Crystal & Space group & System & Method & Remark & Result \\
\hline
Hf2TiTe6 & - & sheet & rev-vdW-DF2 & doubtful & density of states within about 0.4 eV of the Fermi level 0.330 states/eV per atom \\
hexagonal SnAl$_5$Sr$_3$Ba$_2$ & P-6m2, No. 187 & Zn-on-Al substitution (3-fold site), 1 out of 20 & HSE12s & doubtful & density of states within about 0.4 eV of the Fermi level 0.305 states/eV per atom \\
tetragonal ZnRhHfSc & P4mm, No. 99 & Al-on-Zn substitution, 1 out of 8 & DFT (PBEsol) & - & density of states within about 0.4 eV of the Fermi level 0.673 states/eV per atom \\
tetragonal Sc$_{10}$Ge$_4$N$_3$ & I4/mmm, No. 139 & neutral missing Ge atom (12-fold site), 34 atoms per supercell & HSE06 hybrid DFT & - & density of states within about 0.4 eV of the Fermi level 0.547 states/eV per atom \\
tetragonal Mg$_2$Ge (dimagnesium germanide) & P4/nmm, No. 129 & Al-on-Mg substitution (12-fold site), 1 out of 16 & r2SCAN+SOC & - & density of states within about 0.4 eV of the Fermi level 0.227 states/eV per atom \\
rhombohedral Sc$_5$N$_4$ & R-3m, No. 166 & - & DFT (PBEsol) & - & density of states within about 0.4 eV of the Fermi level 0.299 states/eV per atom \\
orthorhombic ordered W$_{0.75}$Mo$_{0.25}$N & Pmn2$_1$, No. 31 & - & HSE06 hybrid DFT & - & density of states within about 0.4 eV of the Fermi level 0.428 states/eV per atom \\
monoclinic Sc$_8$C$_5$ & C2/m, No. 12 & Zr-on-Sc substitution (site 2 of 3), 1 out of 16 & DFT (PBEsol) & - & density of states within about 0.4 eV of the Fermi level 0.672 states/eV per atom \\
TiCuAl2 & P1 & neutral Cu vacancy, 36-atom cell & OFR2 & - & density of states within about 0.4 eV of the Fermi level 0.674 states/eV per atom \\
CaCuBi & P4/nmm & - & HSE06 hybrid DFT & - & density of states within about 0.4 eV of the Fermi level 0.068 states/eV per atom \\
hexagonal ordered MoAs$_{0.5}$P$_{0.5}$ & P-6m2, No. 187 & Mn-on-Mo substitution, 1 out of 18 & DFT (PBEsol) & - & density of states within about 0.4 eV of the Fermi level 0.460 states/eV per atom; spin polarisation near the Fermi level -0.93 %; net spin moment of the cell 1.809 μB; largest spin moment on one atom 1.883 μB \\
orthorhombic Ga$_6$Cu$_6$Zr & Immm, No. 71 & Mn-on-Cu substitution (site 1 of 2), with 8.33% manganese & r2SCAN meta-GGA & - & density of states within about 0.4 eV of the Fermi level 0.274 states/eV per atom; spin polarisation near the Fermi level -6.29 %; net spin moment of the cell 3.943 μB; largest spin moment on one atom 3.591 μB \\
monoclinic FeMn$_3$B$_4$ & Pm, No. 6 & Pt-on-Fe substitution, 1 out of 4 & r2SCAN meta-GGA & - & density of states within about 0.4 eV of the Fermi level 0.385 states/eV per atom; spin polarisation near the Fermi level -4.98 %; net spin moment of the cell 32.25 μB; largest spin moment on one atom 2.443 μB \\
Hf3Zr4TiN8 & P3m1 & C substituting for N (site 2 of 8), 4.17% C & OFR2 & - & density of states within about 0.4 eV of the Fermi level 0.277 states/eV per atom \\
IrPdSi & F-43m & neutral Pd vacancy, 48-atom cell & r2SCAN meta-GGA & - & density of states within about 0.4 eV of the Fermi level 0.387 states/eV per atom \\
trigonal Al$_2$LaC$_2$ & P-3m1, No. 164 & neutral missing La atom, 30 atoms per supercell & r2SCAN meta-GGA & - & density of states within about 0.4 eV of the Fermi level 0.174 states/eV per atom \\